First-principles data

Within LAK, rhombohedral Sb in R-3m, No. 166 is found to have a mean density of states in a window of roughly ±0.4 eV centred on E_F of 0.145 states/eV per atom.
A nanosheet of Bi2Sb4Se3Te6 in C2/m, No. 12 (2 monolayers) was studied in PBE+D3(BJ), where its average electron effective mass equals 0.09 m₀.
Within GGA-PBE, C2GeSi(110) in P4/mmm, No. 123 (thickness t = 4.2 Å) is found to have a mean distance to the closest neighbouring atom of 2.041 angstrom, a distance between the top and bottom atomic planes of the slab of 2.260 angstrom and a smallest interatomic separation of 1.964 angstrom.
CuAu-type As2GaIn was studied in SevenNet-0 (machine-learned potential), where its average volume per atom equals 26.7 Å3/atom.
ZrTiSi2 in P21/m was studied in LDA, where its smallest interatomic separation equals 2.396 angstrom.
A phosphorus atom occupying a selenium lattice site in CdI2-type HfSe2 (with 5.56% phosphorus) was studied in PBE+D3(BJ), where its a-axis lattice constant equals 3.706 angstrom, its length of lattice vector c equals 6.074 angstrom, its average distance from the dopant site to its 3 nearest neighbors equals 2.527 angstrom and its change in average atomic volume equals -0.932 %.
BiS3Sb3Se2Te in Cm, No. 8 was studied in PBE+D4, where its formation enthalpy equals -0.28 eV atom⁻¹.
Within GGA-PBEsol, BaFeNiAl9 in P-6m2 is found to have an a-axis lattice constant of 7.894 angstrom and a length of lattice vector c of 3.939 angstrom.
Within GGA-PBE, SnTi3(111) in Pm-3m, No. 221 (thickness t = 9.6 Å) is found to have a computed energy band gap of 0.00 eV.
Al2CoCu(110) in P4/mmm, No. 123 (thickness t = 8.2 Å) was studied in r²SCAN (remark: doubtful: it includes the strain energy of another functional's geometry), where its specific surface energy equals 1.77 J/m^2.
O4SiTi in P321, No. 150 was studied in GGA-PBEsol, where its formation enthalpy equals -2.86 eV atom⁻¹.
AlGaO6Sc2 in R3, No. 146 was studied in GW (G0W0@PBE), where its computed energy band gap equals 6.72 eV.